DFT results

Crystal; Space group; System; Method; Remark; Substitution energy E_sub [eV]
TaPO5; C2/c; arsenic at the phosphorus position (As_P), 1/4 substitution; DFT (PBE); doubtful: it includes the strain energy of another functional's geometry; 4.44
InGaZnO4; R3m; cadmium at the gallium position (Cd_Ga), 1/4 substitution; PET-OMat-S (machine-learned potential); -; 3.54